{"compound": "a-Zr2Al2O7", "system": "reaction Zr-O + NH3 → Zr-NH2 + H-O of one molecule with one Zr-O bond, at a 2.17 Å Zr–O bond taken as representative, attacked Zr coordinated to 8 O, leaving O to 1 Al and 2 Zr at angles of 97° and 112° to the bond, IS with the molecule adjacent", "method": "r²SCAN+rVV10", "remark": "a learned potential made the glass; other bonds change too", "Bader charge on the attacked Zr atom [e]": 2.66, "partial charge (Bader) on the leaving O [e]": -1.44, "Bader charge on the N atom of the molecule [e]": -1.46, "QTAIM charge of the transferred H atom [e]": 0.46}